First-principles data

## removal of one bromine atom from an isolated CFBr3 molecule to leave CFBr2
PBE0-D3(BJ)//ωB97X-D3(BJ) results
remark: not checked against measurements
bond dissociation energy at 0 K: 2.43 eV

## SiMe3(NEt2) adsorbed on bare monoclinic WO3(001), coverage 0.92 per nm², reacted: its Si on 1 O, rearranged, and in the adsorbate 1 Si-C bond opened and 1 C-N bond formed
r²SCAN+rVV10 results
remark: not checked against measurements; electrons probably enter the slab's conduction band, so it's sensitive to the cell and method; other products may be lower
reactive adsorption energy from the gas (negative if exothermic): -2.36 eV

## pair of neutral Zr and Os atoms in vacuum, lowest state found, repulsive part of V(R), classical collision of moving Zr with stationary Os, lab-frame projectile energy
scalar-relativistic r²SCAN results
remark: not checked against measurements
nuclear stopping cross section (at 148 eV): 305 eV Å²
nuclear stopping cross section (at 444 eV): 627 eV Å²
nuclear stopping cross section (at 1480 eV): 1240 eV Å²
nuclear stopping cross section (at 4439 eV): 2080 eV Å²

## wurtzite GaN, iridium-on-gallium substitution (Ir_Ga), total spin moment of 1 μB in the +1 charge state and 2 μB in the 0 charge state
DD-r²SCAN results
remark: from an extrapolated curve; such barriers missed their lab check, and real ones can be far lower
classical capture barrier from the configuration-coordinate curves (electron capture at charge +1): 0.58 eV
classical capture barrier from the configuration-coordinate curves (hole capture at charge 0): 0.95 eV

## Cl on O's site in amorphous Ga-Zn oxide (Ga:Zn = 1:1), at an O site originally bonded to Ga at 1.84 Å, Ga at 1.86 Å, Zn at 1.94 Å
r²SCAN results
remark: a learned potential made the glass; not checked against measurements; one site in one model
reaction energy of filling the O vacancy (negative if favourable) (from ½Cl2, charge 0 when empty and +1 when filled, Fermi level at the conduction band minimum): -1.43 eV
reaction energy of filling the O vacancy (negative if favourable) (from ½Cl2, charge +2 when empty and +1 when filled, Fermi level at the conduction band minimum): -2.09 eV

## polar orthorhombic (Pca21) Hf0.5Zr0.5O2 with Sb on 12.5% of the cation sites and compensating vacancies on 3.12% of the O sites, stress-free, one quasi-random Hf14Zr14Sb4O62 cell, single domain, axis 1 the long one and 3 along the polarization as counted from fluorite
HSE results
remark: not checked against measurements
elastic constant C11: 231 GPa
elastic constant C22: 320 GPa
elastic constant C33: 310 GPa
elastic constant C23: 100 GPa
elastic constant C13: 59 GPa
elastic constant C12: 101 GPa

## gas-phase dissociation MgH(OMe) → Mg(OMe) + H
CCSD(T)//ωB97X-D3(BJ) results
remark: not checked against measurements
bond dissociation energy at 0 K: 2.97 eV

## Ni [No. 225], interstitial hydrogen (H_i), ferromagnetic state, in equilibrium with H2 at 1 bar, provided no compound precipitates
PBEsol on rescaled RPBE geometries results
log10 of the solubility in H atoms per host atom (400 °C): -2.3
log10 of the solubility in H atoms per host atom (800 °C): -2.6

## gaseous TiHF2⁺, singlet, cation of: difluorohydridotitanium
ωB97X-D3(BJ) results
zero-point energy: 0.303 eV

## asymmetric (1 0 0)/(3 -2 6) GB (θ = 77°) in NiSi with the MnP structure
PBEsol + Landauer transport results
remark: the same calculation in r2SCAN missed its lab check on pure metals' clean boundaries; a form of nearly equal energy has another resistance; may not be converged
specific resistance: 2.25 fΩ m²
mean electron reflection probability (incident from the (1 0 0) grain): 60.2 %
mean electron reflection probability (incident from the (3 -2 6) grain): 55.7 %
Landauer conductance per area: 0.2574 ×10¹⁵ S/m²

## clean vicinal Si(001)-2×1 with rebonded SB steps, reaction GeCl2(g) → GeCl2* (addition to dangling bonds; the Ge atom bridges the two sites) at the two atoms of the upper terrace's last dimer (bare Si and bare Si), lateral cell area of 4.73 nm²
r²SCAN+rVV10 results
remark: this method missed its lab check on barriers; a lower path may exist; other bonds change too; the steps were kept buckled, though a level form with spins is lower in some methods
transition-state energy (relative to the separated reactants): -1.11 eV
reverse barrier: 0.64 eV

## monocation [Mn(HO2)(H2O)5]⁺ in water solution, octahedral, sextet, ligand bound by 1 O, protonated at O; ligand, in any protonation state: peroxide
B3LYP-D4/C-PCM with no outer waters results
bond length from Mn to the ligand's O: 2.076 Å
shortest bond length from Mn to water: 2.229 Å
longest bond length from Mn to water: 2.258 Å

## an isolated pair of neutral As and Lu atoms, lowest electronic state found, relative to the separate atoms
scalar-relativistic ωB97M-V results
remark: not checked against measurements
interaction energy (0.35 Å apart): 8150.9 eV
interaction energy (0.4 Å apart): 5504.6 eV
interaction energy (0.45 Å apart): 3856.3 eV
interaction energy (0.5 Å apart): 2773.8 eV
interaction energy (0.6 Å apart): 1484.0 eV
interaction energy (0.7 Å apart): 814.4 eV

## CH3N(CH3)CHCH2 on the mixed aluminum/nickel-terminated NiAl (110) surface
detailed balance with unit sticking on r²SCAN+rVV10//rev-vdW-DF2 results
remark: the same calculation in rev-vdW-DF2 missed its lab check on binding energies
log10 of the desorption rate constant in s⁻¹ (200 °C): 6.8
log10 of the desorption rate constant in s⁻¹ (300 °C): 8.8
log10 of the desorption rate constant in s⁻¹ (400 °C): 10.2

## reaction 4/9 CoAl(s) + AlH(CH3)2(g) → 2/9 Co2Al5(s) + 1/12 Al4C3(s) + 7/4 CH4(g)
rev-vdW-DF2 results
remark: this method missed its lab check, putting depositions too far uphill
electronic reaction energy: -1.83 eV
reaction free energy with each gas at 1 bar (200 °C): -1.82 eV
reaction free energy with each gas at 1 bar (300 °C): -1.85 eV
reaction free energy with each gas at 1 bar (400 °C): -1.86 eV

## intermediate in the aqueous cleavage of the Si-C bond of Si(OH)3-CH2SiH3 (a cluster model of SiC or SiCO) by HF, 4 further explicit waters, etchant at 1 mol/L, dissociative path; at this point: with the bond broken and nothing in its place
B3LYP-D4/C-PCM results
Si-C distance (bond to the leaving group): 3.924 Å

## [HfF(OH)4(H2O)]- (solvent: water), singlet with an octahedral ligand arrangement
ωB97M-V/SMD//B3LYP-D4 with no outer waters results
HOMO energy: -10.293 eV
LUMO energy (may be a diffuse state): 0.745 eV
continuum solvation energy: -375.4 kJ/mol
dipole moment (about the center of mass): 10.73 D

## free-standing (011) slab of polar orthorhombic (Pca21) Hf0.5Zr0.5O2 with 8 cation layers, P ∥ c, alternating Hf/Zr planes, 1 HF(ads)/37 Å² on each face
r²SCAN+rVV10 results
remark: not checked against measurements; includes the effect of the field from its faces' net charge; it may have no barrier to the lower form; only metastable
excess stress per face along the cell's 5.25 Å edge (positive if tensile): -1.22 N/m
excess stress per face perpendicular to the cell's 5.25 Å edge (positive if tensile): 0.46 N/m
magnitude of the shear excess stress per face along the cell's 5.25 Å edge: 0.32 N/m

## OH-terminated amorphous SiO2 (4.1 OH nm⁻²), ethanol adsorbed, slab cell with a surface area of 1.45 nm²
transition-state theory on r²SCAN+rVV10 results
remark: not checked against measurements; one patch of a glass that a learned potential made; the slab has a lower form
Arrhenius activation energy of molecular desorption (250 °C): 0.90 eV
log10 of the prefactor of molecular desorption in s⁻¹ (250 °C): 17.0
log10 of the rate constant of molecular desorption in s⁻¹ (150 °C): 6.3
log10 of the rate constant of molecular desorption in s⁻¹ (250 °C): 8.3
log10 of the rate constant of molecular desorption in s⁻¹ (350 °C): 9.7
log10 of the rate constant of molecular desorption in s⁻¹ (450 °C): 10.7

## amorphous indium gallium zinc oxide with an atomic ratio of In:Ga:Zn = 2:1:1, O atom (bonded to 3 In and 1 Ga; 2.83 Å from the defect) at an O vacancy holding one H (charge -1; as H on metal; the missing O was bonded to 4 In; nearest metals In at 1.9 Å, In at 2.4 Å, In at 2.7 Å, In at 2.9 Å and In at 3.5 Å)
LAK on r²SCAN geometries results
remark: such values missed their lab check; a learned potential made the glass; it may ionize in a larger cell; metals trap two of the electrons, and in HSE06 such forms are almost never as stable as charge +1
quadrupole coupling C_Q of ¹⁷O: 2.36 MHz

## polar Pca2₁ ZrO2 with cation-site Ta and anion-site N fractions of 3.12% and 1.56% respectively, zero pressure, one Zr31TaO63N SQS
r²SCAN+rVV10 results
density: 6.183 g/cm³
effective polar phonon frequency: 307 cm-1

## gas-phase reaction ScCp2(OMe) → ScCp2 + OMe
ωB97M-V//PBE0-D3(BJ) results
remark: not checked against measurements; unsure, as CCSD(T) disagrees
bond dissociation enthalpy at 298 K: 428.1 kJ/mol
Gibbs energy of reaction at 298 K and 1 bar: 375 kJ/mol
Gibbs energy of reaction at 500 K and 1 bar: 339 kJ/mol
Gibbs energy of reaction at 700 K and 1 bar: 303 kJ/mol

## lone Cu adatom on the Co-alloyed W(110) surface, with Co in 25% of top-layer sites
GGA-PBEsol results
remark: the same calculation in r2SCAN+rVV10 missed its lab check on metal adatoms; the added element's arrangement is assumed
adsorption energy from the free atom (negative if bound): -4.069 eV

## the gas-phase reaction Pt(CH3)2(CO)2 → Pt(CO)2 + C2H6
transition-state theory on PBE0-D3(BJ) with Lindemann falloff results
remark: the same calculation in ωB97M-V missed its lab check on main-group rates
log10 of the rate constant in s⁻¹ (300 °C, in 100 Pa of N2): -4.5

## Si replacing Ti at the coherent interface between C54-TiSi2(001) and O-terminated α-quartz SiO2(0001), most stable site, one antisite atom per 0.59 nm², matched at 1:1 surface cells, rotated by 0.1°, SiO2 strained by -2.9% and -3.4%, with a the shortest axis and c the longest
r²SCAN results
remark: an idealized interface, with no sites tried inside the SiO2
shortest Si-O distance from the antisite atom: 1.64 Å
shortest Si-Si distance from the antisite atom: 2.26 Å
Voronoi volume of the Si antisite atom: 12.2 Å³

## model 2 of a 4H-SiC slab with SiO2-covered polar surfaces, Si atom (bonded to 1 F at 1.59 Å and 3 C at 1.86 to 1.87 Å; bonded to the added F; 0.8 Å into the 4H-SiC from the interface at the Si face (0001) of 4H-SiC) at a Si dangling bond (backed by three C) with added F (charge 0; 0.1 Å into the 4H-SiC from the interface at the Si face (0001) of 4H-SiC) in a stack
r²SCAN ΔSCF on HSE06 geometries results
remark: atoms' shifts narrowly missed their lab check; one small model of the interface; the frozen core made Si's shifts 12% too large in test molecules
core-level Si 2p binding-energy shift (relative to the mean line inside the 4H-SiC without the defect): 0.73 eV

## perovskite SrTiO3 with 1 Hf for Ti in 4 formula units, (001) film at +2% biaxial strain, space group P1
GGA-PBEsol results
remark: not checked against measurements; for one orientation of the dopants
strain energy relative to the stress-free cell: 43.8 meV per formula unit
mean in-plane stress (positive if tensile): 4.4 GPa

## Rh [No. 225], free-standing 3.08 nm thick (111) film, 14 ML thick
r²SCAN results
remark: this method missed its lab check on elements' work functions; magnetic here, unlike the bulk, perhaps spuriously
work function: 5.14 eV

## monoclinic Ga2O3, defect pair of interstitial oxygen and interstitial oxygen (O_i–O_i), charge +2, at a 3-fold site of O, C1 symmetry, atom: the other of the defect's two O, with 2 O as neighbours
r²SCAN results
bond angle O-O-O: 107 degrees

## AlN (wurtzite), Be content 25% and Ge content 25% of cation sites, 0 GPa, Al24Be12Ge12N48 quasirandom supercell, single configuration, one polar domain
r²SCAN results
remark: not checked against measurements
piezoelectric constant e33: 0.89 C/m²
piezoelectric constant e31: -0.31 C/m²
piezoelectric constant e15: -0.16 C/m²
piezoelectric constant e31,f of a clamped film: -0.51 C/m²

## a-InGaZnO4 (cooling rate 270 K/ps), In atom (bonded to 6 O at 2.08 to 2.36 Å), non-defective cell, melt-quench realization 7
HSE06 on r²SCAN geometries results
remark: such values missed their lab check, which had only other elements; a learned potential made the glass; the sign means little, as η is near 1
quadrupole coupling C_Q of ¹¹⁵In: 194 MHz

## non-polar orthorhombic (Pbcn) HfO2 with Si on 6.25% of the cation sites, with the dopants filling adjacent cation planes in turn, normal to the polar phase's c axis, stress-free, Hf30Si2O64 cell
r²SCAN+rVV10 results
mean Bader charge of Si: 3.31 e
mean Bader charge of Hf: 2.74 e
mean Bader charge of O: -1.39 e